crystal	space group	system	theory	remark	result
HfZr2TiN4	#47	-	HSEsol	-	average DOS within approximately ±0.4 eV of the Fermi level 0.291 states/eV per atom
Te3P4	#166	-	rev-vdW-DF2	doubtful	average DOS within approximately ±0.4 eV of the Fermi level 0.263 states/eV per atom
Nb5Ge3	#140	ε_biax = +1% in the (100) plane, all other strains zero	GGA-PBEsol	-	average DOS within approximately ±0.4 eV of the Fermi level 0.459 states/eV per atom; E_strain 4.703 meV per atom; ⟨σ_∥⟩ (tension positive) 4.459 GPa
Fe4Co3PtB4	#38	-	MS1	-	average DOS within approximately ±0.4 eV of the Fermi level 0.437 states/eV per atom; spin polarization near the Fermi level -26.20 %; highest spin magnetic moment among all atomic sites 2.493 μB
VW3Se8	Pmm2	-1.5% biaxial strain in the (010) plane	TASK	-	average DOS within approximately ±0.4 eV of the Fermi level 0.248 states/eV per atom
NaRuFeP2	#5	-	GGA-PBEsol	doubtful: it relaxed to a cell whose proportions differ from the given one's by over 8%	average DOS within approximately ±0.4 eV of the Fermi level 0.529 states/eV per atom; ΔE vs. I-4m2 order -13.90 meV per atom
VMnPt4Al2	#99	[100], [001] shear strain component = +1.5%	HSE	-	average DOS within approximately ±0.4 eV of the Fermi level 0.236 states/eV per atom; highest spin magnetic moment among all atomic sites 4.242 μB
Ag3ZrSe4	Pmm2	-	r²SCAN	-	average DOS within approximately ±0.4 eV of the Fermi level 0.407 states/eV per atom
HfFe2Pd9	#123	biaxially strained by +1% in the (110) plane	HSE12s	-	average DOS within approximately ±0.4 eV of the Fermi level 0.301 states/eV per atom; spin polarization near the Fermi level -19.06 %; highest spin magnetic moment among all atomic sites 4.083 μB
IrNi3Co6Al2	#156	cell parameters taken from IrNi3Ag6Al2	HSE	-	average DOS within approximately ±0.4 eV of the Fermi level 0.410 states/eV per atom; spin polarization near the Fermi level -28.84 %; highest spin magnetic moment among all atomic sites 2.233 μB
Pd2CoNiSb8	#2	ε_biax = +1.5% in the (001) plane, all other strains zero	HSE	-	average DOS within approximately ±0.4 eV of the Fermi level 0.346 states/eV per atom; E_strain 7.117 meV per atom; ⟨σ_∥⟩ (tension positive) 3.344 GPa
Ba2AgAuIn	#59	-	SCAN+rVV10	-	average DOS within approximately ±0.4 eV of the Fermi level 0.595 states/eV per atom
NbW3Se7Te	#156	+3% uniaxial strain parallel to [1-100]	GFN1-xTB (tight binding)	-	average DOS within approximately ±0.4 eV of the Fermi level 0.356 states/eV per atom
Ag4Sn3Se8	R-3m	-2.4% biaxial strain in the (11-20) plane	OFR2	-	average DOS within approximately ±0.4 eV of the Fermi level 0.297 states/eV per atom
Nb4Co3Ni3Cu2	#6	biaxially strained by +0.8% in the (001) plane	r²SCAN	-	average DOS within approximately ±0.4 eV of the Fermi level 1.199 states/eV per atom; E_strain 2.101 meV per atom; ⟨σ_∥⟩ (tension positive) 3.206 GPa
C14H14N4Se6	#2	-	N12	-	average DOS within approximately ±0.4 eV of the Fermi level 0.139 states/eV per atom
ZrMn2Pd9	#123	-	LDA	-	average DOS within approximately ±0.4 eV of the Fermi level 0.775 states/eV per atom; spin polarization near the Fermi level 17.65 %; highest spin magnetic moment among all atomic sites 3.622 μB
Y4AsSb2Se	Cmmm	-	r²SCAN	-	average DOS within approximately ±0.4 eV of the Fermi level 0.261 states/eV per atom; ΔE vs. P2/m order 14.35 meV per atom
CrAu5	#12	-	GGA-PBEsol	-	average DOS within approximately ±0.4 eV of the Fermi level 0.440 states/eV per atom; highest spin magnetic moment among all atomic sites 3.332 μB
Cr3PtN	P-4m2	-	PBEsol+SOC	-	average DOS within approximately ±0.4 eV of the Fermi level 1.044 states/eV per atom; highest spin magnetic moment among all atomic sites 1.190 μB; maximum magnitude of the site-projected orbital moment 0.041 μB
MnAg6Pt2	#71	NM calculation	vdW-DF2	-	average DOS within approximately ±0.4 eV of the Fermi level 1.180 states/eV per atom
Ag3TeSe4	Cmmm	+1% uniaxial strain along [001], other dimensions held	GGA-PBEsol	doubtful	average DOS within approximately ±0.4 eV of the Fermi level 0.438 states/eV per atom
Mn2PtAl3	#47	parallel (FM) spin order	HISS	-	average DOS within approximately ±0.4 eV of the Fermi level 0.323 states/eV per atom; spin polarization near the Fermi level -35.17 %; highest spin magnetic moment among all atomic sites 4.056 μB
Zr3VSe8	#166	-	TM	-	average DOS within approximately ±0.4 eV of the Fermi level 0.360 states/eV per atom; spin polarization near the Fermi level 65.39 %; highest spin magnetic moment among all atomic sites 1.326 μB